Simulation summary

Zr5Sn3 (P63/mcm)
functional: r²SCAN
real dielectric function ε1(633 nm): 2.3
absorptive part ε2 of the complex permittivity for 633 nm light: 22

Pa2ThO7 (R-3m)
functional: r²SCAN
formation energy per atom: -3.94 eV/atom

Zr2CP (R-3m)
functional: r²SCAN
450 nm reflectance: 41 %
550 nm reflectance: 41 %
633 nm reflectance: 42 %
650 nm reflectance: 41 %

V2NiPd (P4/mmm)
functional: r²SCAN
magnetization M: 0.00 μB per atom

Mo2GaRbO8 (P-3m1)
functional: r²SCAN
energy above the ground-state hull: 0.0 meV atom⁻¹
cohesive energy Ec: 5.30 eV/atom
density: 3.81 g/cm3

Ba2InRuO6 (P-3m1)
functional: HSE
calculated smallest valence-to-conduction band separation at the same k-point: 2.66 eV

elemental silicon (Pbam)
functional: r²SCAN
per-atom electron population of the occupied Si(3p) states: 2.8
normalized first moment of the occupied Si 3p projected density of states about the VBM: -3.43 eV

ZnFeV (P3m1)
functional: r²SCAN
avg. Im ε_inter for λ from 800 to 2500 nm: 36

Mg3Ba2Ge4 (C2/m)
functional: r²SCAN
remark: metallic, and in good metals electrons carry most of the heat
Pugh's ratio B/G: 1.35
longitudinal sound velocity vL: 4.49 km s⁻¹
speed of sound (transverse waves): 2.74 km s⁻¹
mean sound velocity vm: 3.03 km s⁻¹
Debye temperature: 307 K
minimum lattice thermal conductivity: 0.64 W/mK

GaCoHf2 (P2_1/m)
functional: r²SCAN
plasma frequency ωp: 2.32 eV
root-mean-square Fermi velocity: 2.70 ×10⁵ m/s
ρ0 × λ: 26.5 ×10⁻¹⁶ Ω m²
ħω_p,min: 2.11 eV
maximum plasma energy ħω_p: 2.51 eV
ρλ product along the best axis: 23.3 ×10⁻¹⁶ Ω m²

YTiGe (P4/nmm)
functional: r²SCAN
magnetic moment on the yttrium atom: -0.17 Bohr magnetons
magnetic moment on the titanium atom: 0.75 Bohr magnetons

In5Bi3O12 (Ia-3d)
functional: r²SCAN
electron effective mass: 2.30 mₑ